First-principles data

DFT-r2SCAN gives LiZnAlTeO6 (Pna21) a ρ_calc of 5.28 g/cm^3, an E_hull (compound itself excluded from the hull) of 62 meV atom⁻¹ and an energy of cohesion of 4.53 eV atom⁻¹.
r2SCAN+U gives monoclinic ordered W0.5Mo0.5O3 (P2/m) a ρ_calc of 5.67 g/cm^3 and an E_hull (compound itself excluded from the hull) of 18 meV atom⁻¹.
DFT-r2SCAN predicts that monoclinic V9S16 (C2/m) has a ρ_calc of 2.89 g/cm^3, an E_hull (compound itself excluded from the hull) of 43 meV atom⁻¹, an energy of cohesion of 4.66 eV atom⁻¹ and a D(EF) of 0.25 per eV per atom.
r2SCAN+U gives BeCo2Al6O12 (P-3m1) a ρ_calc of 4.17 g/cm^3 and an E_hull (compound itself excluded from the hull) of 17 meV atom⁻¹.
r2SCAN+rVV10 predicts that La4RhTe3 (I4132) has a ρ_calc of 6.68 g/cm^3, an energy of cohesion of 5.32 eV atom⁻¹ and a D(EF) of 0.536 per eV per atom.
r2SCAN+U+rVV10 predicts that layered perovskite K2La2Ti3O10 has a ρ_calc of 4.94 g/cm^3.
DFT-r2SCAN predicts that monoclinic La2OCl4 (P2_1/m) has a ρ_calc of 4.37 g/cm^3, an E_hull (compound itself excluded from the hull) of 56 meV atom⁻¹ and an energy of cohesion of 5.32 eV atom⁻¹.
r2SCAN+rVV10 gives tetragonal zirconium silicon telluride (ZrSiTe) (P4/nmm) a ρ_calc of 6.12 g/cm^3, an E_hull (compound itself excluded from the hull) of -46 meV atom⁻¹, an energy of cohesion of 5.35 eV atom⁻¹ and a D(EF) of 0.21 per eV per atom. In experiments on it, the density is 6.309 g/cm³ (tetragonal, X-ray density from lattice parameters).
DFT-r2SCAN predicts that tetragonal Li4CaAl2 (I4/mmm) has a ρ_calc of 1.52 g/cm^3, an E_hull (compound itself excluded from the hull) of 26 meV atom⁻¹, an energy of cohesion of 2.36 eV atom⁻¹ and a D(EF) of 0.29 per eV per atom.
r2SCAN+rVV10 gives HfWMoC2N2H2 (P3m1) a ρ_calc of 9.96 g/cm^3, an E_hull (compound itself excluded from the hull) of 172 meV atom⁻¹, an energy of cohesion of 6.22 eV atom⁻¹ and a D(EF) of 0.01 per eV per atom.
DFT-r2SCAN predicts that triclinic Lu8Si8O27 (P1) has a ρ_calc of 6.21 g/cm^3, an E_hull (compound itself excluded from the hull) of 39 meV atom⁻¹ and an energy of cohesion of 6.84 eV atom⁻¹.
DFT-r2SCAN predicts that tetragonal ZrGeTe (P4/nmm) has a ρ_calc of 6.76 g/cm^3, an energy of cohesion of 4.84 eV atom⁻¹ and a D(EF) of 0.216 per eV per atom. When it is measured, the density is 7.66 g/cm³ (tetragonal, X-ray density).
DFT-r2SCAN gives tetragonal Ba3YIn2O4 (P-42_1m) a ρ_calc of 5.75 g/cm^3, an E_hull (compound itself excluded from the hull) of 45 meV atom⁻¹, an energy of cohesion of 5.08 eV atom⁻¹ and a D(EF) of 0.07 per eV per atom.
DFT-r2SCAN predicts that orthorhombic niobium iron antimonide (NbFeSb) (Pnma) has a ρ_calc of 8.70 g/cm^3, an E_hull (compound itself excluded from the hull) of 266 meV atom⁻¹, an energy of cohesion of 4.54 eV atom⁻¹ and a D(EF) of 0.72 per eV per atom.
DFT-r2SCAN gives CaY4Sb4Te (P4/nmm) a ρ_calc of 5.52 g/cm^3, an E_hull (compound itself excluded from the hull) of 12 meV atom⁻¹, an energy of cohesion of 4.59 eV atom⁻¹ and a D(EF) of 0.09 per eV per atom.
DFT-r2SCAN predicts that trigonal Lu8Zr7N6 (P-31m) has a ρ_calc of 9.15 g/cm^3, an E_hull (compound itself excluded from the hull) of 59 meV atom⁻¹, an energy of cohesion of 6.04 eV atom⁻¹ and a D(EF) of 0.37 per eV per atom.